DFT results

Within GFN1-xTB (tight binding), trigonal InAl5As6 (P3m1) is found to have a volume per atom of 22.4 Å³/atom.
monoclinic ordered Sn0.5Ge0.5Sb2Se4 (Cm) was studied in PET-MAD-S 1.6 (machine-learned potential) (remark: without LO-TO splitting), where its highest Γ-point phonon frequency equals 216 cm^-1.